Task: estimate the optB88-vdW//rev-vdW-DF2 result for adsorbed SiHN(CH$_3$)$_2$ on Mo(110) (remark: the same calculation in rev-vdW-DF2 missed its lab check).
Answer: energy of formation from CH$_4$(g), NH$_3$(g), SiH$_4$(g) and H$_2$(g) -0.52 eV

Q: What does HSE06 (relaxed in HSE06) give for interstitial oxygen in amorphous InGaZnO$_4$ (at a site where it rests at charge 0 as a peroxide ion, with O bonded to Ga at 1.96 Å, Zn at 2.07 Å, In at 2.38 Å, and O bonded to Ga at 2.05 Å, Ga at 2.12 Å, In at 2.38 Å, Fermi level at the conduction band minimum, against ½O2) (remark: a learned potential made the glass; not checked against measurements, and a related check on crystals missed; one site in one model)?
A: The E$_f$ (q = 0) is 0.76 eV.

Task: estimate the optB88-vdW//rev-vdW-DF2 result for adsorbed CCHCHC on Ir(111) (remark: the same calculation in rev-vdW-DF2 missed its lab check).
Answer: formation energy ΔE$_f$ with respect to gaseous CH$_4$ and H$_2$ 3.99 eV

Q: What does optB88-vdW//rev-vdW-DF2 give for surface-bound OSiO on aluminum-terminated Al$_3$Ta(110) (remark: the same calculation in rev-vdW-DF2 missed its lab check)?
A: The formation energy (gas-phase references: H$_2$O, SiH$_4$, H$_2$) is -3.20 eV.

Task: estimate the optB88-vdW//rev-vdW-DF2 result for Al(CH$_3$CH(CH$_2$)CH$_3$)I/Al$_3$Sc(111) (Al/Sc termination) (remark: the same calculation in rev-vdW-DF2 missed its lab check).
Answer: E$_f$ (vs. Al(s), CH$_4$(g), HI(g), H$_2$(g)) -0.25 eV

Task: estimate the optB88-vdW//rev-vdW-DF2 result for CHCHCC adsorbed on Si-terminated CoSi2(111) (remark: the same calculation in rev-vdW-DF2 missed its lab check).
Answer: formation energy ΔE$_f$ with respect to gaseous CH$_4$ and H$_2$ 5.97 eV

Q: What does HISS give for N occupying the oxygen site in amorphous 5:1:3 In-Ga-Zn oxide (at an O site originally bonded to In at 2.07 Å, Zn at 2.15 Å, In at 2.23 Å, In at 2.34 Å, Fermi level at the conduction band minimum, against ½N2 and ½O2) (remark: a learned potential made the glass; not checked against measurements, and a related check on crystals missed; one site in one model; may include the glass's own relaxation)?
A: The E$_f$ (q = +1) is 5.77 eV and the E$_f$ (q = -1) is 4.18 eV.

Task: estimate the DD-PBE0 result for a substitutional nitrogen impurity (N_O) in an amorphous oxide of In and Ga in the atomic ratio 2:1 (O site, original bond lengths 1.90 Å (Ga), 2.03 Å (In), 2.18 Å (In), Fermi energy at the CBM, relative to ½N$_2$ and ½O$_2$) (remark: a learned potential made the glass; not checked against measurements, and a related check on crystals missed; a single hole may be bound too weakly; one site in one model).
Answer: E$_f$ (q = 0) 4.74 eV

Q: What does RPBE//rev-vdW-DF2 give for acac adsorbed on Ru(10-11) (acac: acetylacetonate) (remark: the same calculation in rev-vdW-DF2 missed its lab check)?
A: The formation energy (gas-phase references: CH$_4$, H$_2$O, H$_2$) is 5.75 eV.

Q: What does optB88-vdW//rev-vdW-DF2 give for SiN(CH$_3$)$_2$/C54-TiSi$_2$(111) (Si-terminated) (remark: the same calculation in rev-vdW-DF2 missed its lab check)?
A: The energy of formation from CH$_4$(g), NH$_3$(g), SiH$_4$(g) and H$_2$(g) is 1.25 eV.

Q: What does rev-vdW-DF2 give for CH$_3$N(CH)CH$_2$/δ-Ni$_2$Si(100) (Ni-terminated, axes b < a < c) (remark: this method missed its lab check)?
A: The formation energy (gas-phase references: CH$_4$, NH$_3$, H$_2$) is 3.00 eV.

Task: estimate the DD-PBE0 result for an H2O impurity (one molecule, intact or as two OH) in amorphous 3:2:1 In-Ga-Zn oxide (at a site beside a void where it rests at charge 0 as two hydroxyls, with O bonded to Ga at 1.96 Å, In at 2.11 Å, and O bonded to Ga at 2.01 Å, Zn at 2.15 Å, In at 2.28 Å, Fermi level at the conduction band minimum, against water vapour) (remark: a learned potential made the glass; not checked against measurements, and a related check on crystals missed; without dispersion; one site in one model).
Answer: E$_f$ (q = 0) -1.24 eV